DFT results

With DFT (r2SCAN), we obtain for an O atom (bonded to 4 Zn at 1.95 to 2.09 Å) in amorphous Ga-Zn oxide (Ga:Zn = 1:5) (defect-free, quenched sample 3) (remark: such values missed their lab check; a learned potential made the glass) a ¹⁷O NMR quadrupolar coupling parameter C_Q of 3.02 MHz and a η (EFG) of 0.52.
Calculations on an O atom (bonded to 2 Ga and 1 Zn; 3.61 Å from the defect) at an O vacancy with one H 2.4 Å away (charge -1; as H on metal; the missing O was bonded to 1 Ga and 2 Zn; the metals nearest to the vacant site are Ga at 1.4 Å, Zn at 1.6 Å, Zn at 1.7 Å, Ga at 3.3 Å and Ga at 3.4 Å) in a-Ga-Zn-O (cation ratio Ga:Zn = 1:1) with HSE06 on r2SCAN geometries (remark: such values missed their lab check; a learned potential made the glass; metals trap two of the electrons) yield a ¹⁷O NMR quadrupolar coupling parameter C_Q of 5.53 MHz.
With HSE06 on r2SCAN geometries, we obtain for an O atom (bonded to 2 Ga and 1 Zn; 3.50 Å from the defect) at an O vacancy (charge 0; the missing O was bonded to 1 In, 1 Ga and 1 Zn; nearest metals Ga at 1.7 Å, Zn at 1.7 Å, In at 2.9 Å, Ga at 3.1 Å and Ga at 3.2 Å) in amorphous multicomponent oxide with In, Ga and Zn cations in a mole ratio of 1:2:1 (remark: such values missed their lab check; a learned potential made the glass; includes a lasting rearrangement of the glass) a ¹⁷O NMR quadrupolar coupling parameter C_Q of 4.75 MHz.
Calculations on an O atom (bonded to 1 In and 2 Ga; 3.85 Å from the defect) at two interstitial H from a split H2 (charge 0; as one H on metal and a hydroxyl; the metals nearest to either H are Zn at 1.7 Å, Zn at 1.7 Å, Zn at 2.3 Å, Ga at 2.4 Å and Ga at 2.6 Å) in reduced-density amorphous InGaZnO<sub>4</sub> (ρ = 5.53 g cm⁻³) with HSE06 on r2SCAN geometries (remark: such values missed their lab check; a learned potential made the glass) yield a ¹⁷O NMR quadrupolar coupling parameter C_Q of 6.39 MHz.
With LAK on r2SCAN geometries, we obtain for an O atom (bonded to 4 In; 3.20 Å from the defect) at an O vacancy holding two H (charge 0; as two H on metals; the missing O was bonded to 2 In and 1 Ga; nearest metals In at 1.8 Å, In at 2.1 Å, Ga at 2.9 Å, In at 3.2 Å and In at 3.5 Å) in amorphous In-Ga-Zn oxide (In:Ga:Zn = 10:1:1) (remark: such values missed their lab check; a learned potential made the glass) a ¹⁷O NMR quadrupolar coupling parameter C_Q of -0.88 MHz.
With LAK on r2SCAN geometries, we obtain for an O atom (bonded to 2 In and 2 Zn; 3.06 Å from the defect) at an O vacancy (charge 0; the missing O was bonded to 1 In and 2 Zn; nearest metals Zn at 1.6 Å, Zn at 1.6 Å, In at 1.9 Å, Zn at 3.3 Å and Zn at 3.4 Å) in a-In-Zn-O (cation ratio In:Zn = 1:2) (remark: such values missed their lab check; a learned potential made the glass) a ¹⁷O NMR quadrupolar coupling parameter C_Q of -2.18 MHz.
Calculations on an O atom (bonded to 3 Ga; 2.78 Å from the defect) at an O vacancy holding one H (charge -1; as H on metal; the missing O was bonded to 3 Ga; nearest metals Ga at 1.8 Å, Ga at 1.8 Å, Ga at 2.0 Å, Ga at 3.3 Å and Ga at 3.6 Å) in a-In-Ga-O (cation ratio In:Ga = 1:5) with DFT (r2SCAN) (remark: such values missed their lab check; a learned potential made the glass; metals trap two of the electrons, and in HSE06 such forms are almost never as stable as charge +1) yield a ¹⁷O NMR quadrupolar coupling parameter C_Q of 4.65 MHz and a η (EFG) of 0.27.
Calculations on an O atom (bonded to 3 Ga; 3.01 Å from the defect) at an O vacancy (charge 0; the missing O was bonded to 3 Ga; nearest metals Ga at 1.4 Å, Ga at 1.5 Å, Ga at 2.8 Å, Ga at 3.2 Å and Ga at 3.3 Å) in non-crystalline Ga<sub>2</sub>O<sub>3</sub> with HSE06 on r2SCAN geometries (remark: such values missed their lab check; a learned potential made the glass) yield a ¹⁷O NMR quadrupolar coupling parameter C_Q of 4.46 MHz.
With HSE06 on r2SCAN geometries, we obtain for an O atom (bonded to 4 In at 2.10 to 2.22 Å) in non-crystalline In<sub>2</sub>O<sub>3</sub> (defect-free, melt-quenched sample 5) (remark: such values missed their lab check; a learned potential made the glass) a ¹⁷O NMR quadrupolar coupling parameter C_Q of -1.25 MHz.
With LAK on r2SCAN geometries, we obtain for an O atom (bonded to 2 In and 1 Ga; 2.89 Å from the defect) at an O vacancy with one H 2.1 Å away (charge -1; as H on metal; the missing O was bonded to 3 Ga; the metals nearest to the vacant site are Ga at 1.7 Å, In at 1.7 Å, Ga at 2.7 Å, Ga at 3.3 Å and Ga at 3.4 Å) in a-In-Ga-O (cation ratio In:Ga = 1:1) (remark: such values missed their lab check; a learned potential made the glass; metals trap two of the electrons, and in HSE06 such forms are almost never as stable as charge +1; includes a lasting rearrangement of the glass) a ¹⁷O NMR quadrupolar coupling parameter C_Q of 5.09 MHz.
Calculations on an O atom (bonded to 2 In and 2 Zn; 2.68 Å from the defect) at interstitial H (charge +1; as a hydroxyl; nearest metals Zn at 2.4 Å, In at 2.5 Å, In at 2.6 Å, In at 2.7 Å and Zn at 2.8 Å) in a-In-Zn-O (cation ratio In:Zn = 2:1) with DFT (r2SCAN) (remark: such values missed their lab check; a learned potential made the glass) yield a ¹⁷O NMR quadrupolar coupling parameter C_Q of -1.64 MHz and a η (EFG) of 0.35.
Calculations on an O atom (bonded to 3 Ga; 2.95 Å from the defect) at an O vacancy (charge 0; the missing O was bonded to 1 In and 3 Ga; nearest metals Ga at 1.6 Å, Ga at 1.7 Å, Ga at 2.3 Å, In at 2.7 Å and Ga at 3.2 Å) in a-In-Ga-O (cation ratio In:Ga = 1:2) with HSE06 on r2SCAN geometries (remark: such values missed their lab check; a learned potential made the glass) yield a ¹⁷O NMR quadrupolar coupling parameter C_Q of 5.77 MHz.
Calculations on an O atom (bonded to 2 In and 1 Ga; 3.90 Å from the defect) at an O vacancy (charge +2; the missing O was bonded to 4 In; nearest metals In at 2.2 Å, In at 2.4 Å, In at 2.6 Å, In at 2.7 Å and In at 3.5 Å) in amorphous In-Ga oxide (In:Ga = 2:1) with HSE06 on r2SCAN geometries (remark: such values missed their lab check; a learned potential made the glass; the sign means little, as η is near 1) yield a ¹⁷O NMR quadrupolar coupling parameter C_Q of 4.28 MHz.
With DFT (r2SCAN), we obtain for an O atom (bonded to 2 In, 1 Ga and 1 Zn; 3.95 Å from the defect) at an O vacancy (charge +2; the missing O was bonded to 2 In and 1 Zn; nearest metals In at 1.7 Å, In at 2.4 Å, Zn at 2.8 Å, Ga at 3.1 Å and Zn at 3.5 Å) in amorphous multicomponent oxide with In, Ga and Zn cations in a mole ratio of 2:1:2 (remark: such values missed their lab check; a learned potential made the glass) a ¹⁷O NMR quadrupolar coupling parameter C_Q of 3.30 MHz and a η (EFG) of 0.73.
With HSE06 on r2SCAN geometries, we obtain for an O atom (bonded to 2 In and 2 Zn at 1.97 to 2.35 Å) in amorphous multicomponent oxide with In, Ga and Zn cations in a mole ratio of 1:3:6 (defect-free, melt-quenched sample 5) (remark: such values missed their lab check; a learned potential made the glass) a ¹⁷O NMR quadrupolar coupling parameter C_Q of 3.92 MHz.
With HSE06 on r2SCAN geometries, we obtain for an O atom (bonded to 1 Ga and 2 Zn; 3.26 Å from the defect) at interstitial H (charge +1; as a hydroxyl; nearest metals Ga at 2.2 Å, Ga at 2.4 Å, Ga at 2.6 Å, Ga at 3.1 Å and Zn at 3.3 Å) in a-Ga-Zn-O (cation ratio Ga:Zn = 2:1) (remark: such values missed their lab check; a learned potential made the glass) a ¹⁷O NMR quadrupolar coupling parameter C_Q of 5.58 MHz.
Calculations on an O atom (bonded to 3 In at 2.08 to 2.13 Å) in amorphous multicomponent oxide with In, Ga and Zn cations in a mole ratio of 4:1:1 (defect-free, melt-quenched sample 7) with HSE06 on r2SCAN geometries (remark: such values missed their lab check; a learned potential made the glass) yield a ¹⁷O NMR quadrupolar coupling parameter C_Q of 6.20 MHz.
With LAK on r2SCAN geometries, we obtain for an O atom (bonded to 1 In and 3 Zn; 2.91 Å from the defect) at interstitial H (charge -1; as a hydroxyl; nearest metals Zn at 2.4 Å, Zn at 2.5 Å, Zn at 2.7 Å, Zn at 2.8 Å and Zn at 2.8 Å) in a-In-Zn-O (cation ratio In:Zn = 1:5) (remark: such values missed their lab check; a learned potential made the glass; it may ionize in a larger cell; metals trap two of the electrons, and in HSE06 such forms are almost never as stable as charge +1) a ¹⁷O NMR quadrupolar coupling parameter C_Q of -2.20 MHz.
Calculations on an O atom (bonded to 2 In and 1 Zn at 1.88 to 2.08 Å) in amorphous multicomponent oxide with In, Ga and Zn cations in a mole ratio of 3:1:1 (defect-free, melt-quenched sample 5) with DFT (r2SCAN) (remark: such values missed their lab check; a learned potential made the glass) yield a ¹⁷O NMR quadrupolar coupling parameter C_Q of 5.35 MHz and a η (EFG) of 0.49.
With LAK on r2SCAN geometries, we obtain for an O atom (bonded to 1 In and 3 Ga; 3.76 Å from the defect) at an O vacancy with one H 2.6 Å away (charge -1; as H on metal; the missing O was bonded to 1 In and 2 Ga; the metals nearest to the vacant site are Ga at 1.4 Å, In at 1.9 Å, Ga at 2.1 Å, Zn at 3.1 Å and Ga at 3.4 Å) in amorphous In-Ga-Zn oxide (In:Ga:Zn = 1:4:1) (remark: such values missed their lab check; a learned potential made the glass; metals trap two of the electrons, and in HSE06 such forms are almost never as stable as charge +1) a ¹⁷O NMR quadrupolar coupling parameter C_Q of -2.21 MHz.
With HSE06 on r2SCAN geometries, we obtain for an O atom (bonded to 2 Ga and 1 Zn at 1.80 to 2.15 Å) in a-Ga-Zn-O (cation ratio Ga:Zn = 5:1) (defect-free, melt-quenched sample 7) (remark: such values missed their lab check; a learned potential made the glass) a ¹⁷O NMR quadrupolar coupling parameter C_Q of -5.02 MHz.
With LAK on r2SCAN geometries, we obtain for an O atom (bonded to 3 In and 1 Ga; 2.61 Å from the defect) at an O vacancy holding one H (charge +1; as H on metal; the missing O was bonded to 1 In, 2 Ga and 1 Zn; nearest metals Ga at 1.8 Å, Zn at 1.8 Å, In at 2.2 Å, Ga at 2.9 Å and In at 3.7 Å) in amorphous In-Ga-Zn oxide (In:Ga:Zn = 2:1:1) (remark: such values missed their lab check; a learned potential made the glass; the sign means little, as η is near 1) a ¹⁷O NMR quadrupolar coupling parameter C_Q of 1.61 MHz.
Calculations on an O atom (bonded to 2 In and 2 Ga; 2.78 Å from the defect) at interstitial H (charge -1; as H on metal; nearest metals Zn at 1.6 Å, In at 2.6 Å, Zn at 2.7 Å, Ga at 3.1 Å and Zn at 3.1 Å) in amorphous multicomponent oxide with In, Ga and Zn cations in a mole ratio of 5:1:6 with HSE06 on r2SCAN geometries (remark: such values missed their lab check; a learned potential made the glass; usually not the lowest form at this charge; includes a lasting rearrangement of the glass) yield a ¹⁷O NMR quadrupolar coupling parameter C_Q of 3.59 MHz.
With DFT (r2SCAN), we obtain for an O atom (bonded to 2 In and 2 Zn; 3.10 Å from the defect) at an O vacancy holding two H (charge 0; as two H on metals; the missing O was bonded to 2 In and 1 Zn; nearest metals Zn at 2.0 Å, In at 2.2 Å, In at 2.5 Å, Zn at 2.7 Å and In at 3.5 Å) in a-In-Zn-O (cation ratio In:Zn = 5:1) (remark: such values missed their lab check; a learned potential made the glass; includes a lasting rearrangement of the glass) a ¹⁷O NMR quadrupolar coupling parameter C_Q of -3.73 MHz and a η (EFG) of 0.62.